DFT results

Within DFT (r2SCAN), the Rh3Ni4 (101) surface [I4/mmm] (7.8 Å thick film) is found to have a mean nearest-neighbour distance of 2.451 Å, a film thickness (nucleus to nucleus) of 6.982 Å and a shortest interatomic distance of 2.379 Å.
the YAsO (100) surface [Imm2] (9.8 Å thick film) was studied in DFT (r2SCAN), where its mean nearest-neighbour distance equals 2.319 Å, its film thickness (nucleus to nucleus) equals 8.068 Å and its shortest interatomic distance equals 2.182 Å.
The (10-10) surface of La2Cu6P3 [P-62m] (6.2 Å film) was studied in DFT (r2SCAN), where its mean nearest-neighbour distance equals 2.437 Å, its film thickness (nucleus to nucleus) equals 4.417 Å and its shortest interatomic distance equals 2.303 Å.
the Ir2Rh (100) surface [I4/mmm] (4.0 Å thick film) was studied in DFT (r2SCAN), where its mean nearest-neighbour distance equals 2.541 Å, its film thickness (nucleus to nucleus) equals 2.503 Å and its shortest interatomic distance equals 2.472 Å.
Within DFT (r2SCAN), the La4CoBi2 (100) surface [I4/mmm] (7.4 Å thick film) is found to have a mean nearest-neighbour distance of 2.923 Å, a film thickness (nucleus to nucleus) of 5.716 Å and a shortest interatomic distance of 2.402 Å.
Within DFT-PBEsol, the L10 CoNi (110) surface (10.3 Å thick film) is found to have a mean nearest-neighbour distance of 2.386 Å, a film thickness (nucleus to nucleus) of 8.508 Å and a shortest interatomic distance of 2.363 Å.
Within DFT-PBEsol, the LaAuAs (11-20) surface [P63/mmc] (4.4 Å thick film) is found to have a mean nearest-neighbour distance of 2.798 Å, a film thickness (nucleus to nucleus) of 2.630 Å and a shortest interatomic distance of 2.656 Å.
Within r2SCAN+D3(BJ), a sheet of Hf2Zr2SnS10 [C2/m] (2 layers) is found to have a mean nearest-neighbour distance of 2.536 Å, a vertical distance between the top and bottom atoms of 9.075 Å and a mean spacing of neighbouring layers of 5.912 Å.
the Nb4Ir5Zn (101) surface [P4/mmm] (8.5 Å thick film) was studied in DFT (r2SCAN), where its mean nearest-neighbour distance equals 2.641 Å, its film thickness (nucleus to nucleus) equals 7.637 Å and its shortest interatomic distance equals 2.575 Å.
A (110) slab of WCr3 (≈8 Å thick, Cr → Mo substitution at the outermost Cr sites) was studied in DFT-PBEsol, where its mean nearest-neighbour distance equals 2.517 Å, its vertical distance between the top and bottom atoms equals 6.485 Å and its nearest-neighbour distance from a substitution site to the rest of the slab equals 2.521 Å.
Within DFT (r2SCAN), the Nb2Ru (10-10) surface [P-3m1] (11.7 Å thick film) is found to have a mean nearest-neighbour distance of 2.651 Å, a film thickness (nucleus to nucleus) of 10.33 Å and a shortest interatomic distance of 2.492 Å.
Within DFT (r2SCAN), the Ti4NbGa3 (100) surface [I4/mmm] (6.5 Å thick film) is found to have a mean nearest-neighbour distance of 2.671 Å, a film thickness (nucleus to nucleus) of 4.992 Å and a shortest interatomic distance of 2.610 Å.
the Y2IrNiAl (100) surface [Imm2] (8.3 Å thick film) was studied in DFT (r2SCAN), where its mean nearest-neighbour distance equals 2.586 Å, its film thickness (nucleus to nucleus) equals 6.343 Å and its shortest interatomic distance equals 2.428 Å.
A (11-20) slab of Pd2AsTe (≈8 Å thick, Te → Se substitution at the outermost Te sites) was studied in DFT-PBEsol, where its mean nearest-neighbour distance equals 2.526 Å, its vertical distance between the top and bottom atoms equals 6.114 Å and its nearest-neighbour distance from a substitution site to the rest of the slab equals 2.556 Å.
the TaW2Mo (110) surface [P4mm] (9.0 Å thick film) was studied in DFT (r2SCAN), where its mean nearest-neighbour distance equals 2.682 Å, its film thickness (nucleus to nucleus) equals 6.714 Å and its shortest interatomic distance equals 2.644 Å.
the Sc6Te2Se (010) surface [C2/m] (3.8 Å thick film) was studied in DFT (r2SCAN), where its mean nearest-neighbour distance equals 2.795 Å, its film thickness (nucleus to nucleus) equals 3.030 Å and its shortest interatomic distance equals 2.681 Å.
Within hybrid DFT (HSE06), the Ba2Cu2Cd2S5 (100) surface [C2/m] (19.9 Å thick film) is found to have a mean nearest-neighbour distance of 2.530 Å, a film thickness (nucleus to nucleus) of 17.86 Å and a shortest interatomic distance of 2.294 Å.
Within DFT (r2SCAN), the TiTaO4 (010) surface [P21/c] (9.4 Å thick film) is found to have a mean nearest-neighbour distance of 1.922 Å, a film thickness (nucleus to nucleus) of 9.088 Å and a shortest interatomic distance of 1.866 Å.
the Ta10Ge7 (11-20) surface [P-31m] (7.7 Å thick film) was studied in DFT (r2SCAN), where its mean nearest-neighbour distance equals 2.610 Å, its film thickness (nucleus to nucleus) equals 7.008 Å and its shortest interatomic distance equals 2.527 Å.
the Cs2PdS2 (100) surface [Cmc21] (7.4 Å thick film) was studied in DFT (r2SCAN), where its mean nearest-neighbour distance equals 2.696 Å, its film thickness (nucleus to nucleus) equals 6.278 Å and its shortest interatomic distance equals 2.092 Å.
Within rVV10, a two-dimensional crystal of VTeSe4 [C2/m] (4 monolayers) is found to have a mean nearest-neighbour distance of 2.607 Å, a vertical distance between the top and bottom atoms of 21.20 Å and a mean spacing of neighbouring layers of 6.018 Å.
the Ir4Ni5 (110) surface [I4/mmm] (11.0 Å thick film) was studied in DFT (r2SCAN), where its mean nearest-neighbour distance equals 2.534 Å, its film thickness (nucleus to nucleus) equals 9.056 Å and its shortest interatomic distance equals 2.509 Å.
the BaRuP (101) surface [P4/nmm] (3.7 Å thick film) was studied in DFT (r2SCAN), where its mean nearest-neighbour distance equals 2.554 Å, its film thickness (nucleus to nucleus) equals 2.883 Å and its shortest interatomic distance equals 2.260 Å.
Within DFT (r2SCAN), the V5Sb4 (110) surface [I4/m] (20.7 Å thick film) is found to have a mean nearest-neighbour distance of 2.641 Å, a film thickness (nucleus to nucleus) of 18.76 Å and a shortest interatomic distance of 2.496 Å.
SnPb3HgSe5 [Cm] was studied in DFT (r2SCAN) (remark: doubtful: the cells may differ in a second way, such as a distortion that only some of them made, so their differences needn't come from the stated change), where its mean nearest-neighbour distance equals 2.896 Å, its lattice constant a equals 14.23 Å, its β (conventional cell) equals 117.4 deg and its average distance from Sn to its 6 nearest neighbors equals 3.024 Å.
A (110) slab of VWFe2 (≈8 Å thick, Fe → Ru substitution at the outermost Fe sites) was studied in DFT-PBEsol, where its mean nearest-neighbour distance equals 2.452 Å, its vertical distance between the top and bottom atoms equals 6.391 Å and its nearest-neighbour distance from a substitution site to the rest of the slab equals 2.440 Å.
Within DFT (r2SCAN), the (100) surface of Mg2Rh2Al [P4/mbm] (12.6 Å film) is found to have a mean nearest-neighbour distance of 2.514 Å, a film thickness (nucleus to nucleus) of 11.37 Å and a shortest interatomic distance of 2.358 Å.
The (110) surface of Rh5CuAl4 [P4/mmm] (6.3 Å film) was studied in DFT (r2SCAN), where its mean nearest-neighbour distance equals 2.517 Å, its film thickness (nucleus to nucleus) equals 4.259 Å and its shortest interatomic distance equals 2.458 Å.
Within DFT (r2SCAN), the Zr2TaSiC4 (11-20) surface [P3m1] (6.8 Å thick film) is found to have a mean nearest-neighbour distance of 1.995 Å, a film thickness (nucleus to nucleus) of 5.529 Å and a shortest interatomic distance of 1.811 Å.
The (11-20) surface of InScO3 [P63/mmc] (5.1 Å film) was studied in DFT-PBEsol, where its mean nearest-neighbour distance equals 2.000 Å, its film thickness (nucleus to nucleus) equals 3.519 Å and its shortest interatomic distance equals 1.875 Å.
Within DFT (r2SCAN), the (110) surface of Heusler TiPd2Al [Fm-3m] (15.3 Å film) is found to have a mean nearest-neighbour distance of 2.639 Å, a film thickness (nucleus to nucleus) of 13.22 Å and a shortest interatomic distance of 2.563 Å.
Within DFT-PBEsol, the L12 VCo3 (111) surface (8.0 Å thick film) (remark: doubtful) is found to have a mean nearest-neighbour distance of 2.364 Å, a film thickness (nucleus to nucleus) of 6.003 Å and a shortest interatomic distance of 2.363 Å.